With r2SCAN+rVV10, we obtain for the (11-20) facet of Ba6SrZr(BO3)6 in R-3, #148 (remark: about 1.2 eV more on a face of like energy) a χ (semilocal DFT) of -0.77 eV and a semilocal ionisation potential IP = E_vac − EV of 3.94 eV.
Calculations on TmBiO3 in Ibca, #73 with r²SCAN yield a ρ_calc of 9.10 g/cm³ and an E_hull (compound itself excluded from the hull) of 78 meV/atom.
Calculations on ordered PbTe0.5S0.5 in R-3m, #166 with r²SCAN yield a lowest antisite pair formation energy of 3.11 eV.
With HSE06+D3, we obtain for Sc15In16TiS48 in P1, #1 (remark: the magnetic order is undecided) a magnetic moment of 0.0 Bohr magnetons per atom.
Calculations on ScInTe3 in Cmc21 (temperature: 300, doping: 20) with r2SCAN with spin-orbit coupling yield a transport effective mass of electrons for n = 10²⁰ cm⁻³ at 300 K of 0.56 mₑ, a power factor S²σ at optimal electron doping at 300 K for a relaxation time of 10 fs of 12.8 μW/(cm K²), a best-axis power factor S²σ at optimal electron doping at 300 K for a relaxation time of 10 fs of 30.2 μW/(cm K²), a transport effective mass of holes for p = 10²⁰ cm⁻³ at 300 K of 0.56 mₑ, a p-type power factor maximised over carrier concentration at 300 K for a 10 fs scattering time of 2.4 μW/(cm K²) and a maximum p-type power factor along the best axis at 300 K (τ = 10 fs) of 3.8 μW/(cm K²).
Measurements on Ca3(PO4)2 (hexagonal, R3c) find a Young's modulus of 100 GPa (ceramic). Calculations on Ca3(PO4)2 in R-3m with r2SCAN+rVV10 yield a shear modulus of 55 GPa and a Young's modulus E of 143 GPa.
With r2SCAN+rVV10, from the elastic constants, we obtain for pyrite-type ZnSe2 in Pa-3, #205 a compressional wave speed in the polycrystal of 4.37 km s⁻¹, a polycrystalline transverse sound velocity of 2.35 km s⁻¹ and an elastic Debye temperature of 282 K.
With r²SCAN, we obtain for Y3Ni19B10 in C2/m, #12 a V/N of 10 Å³/atom.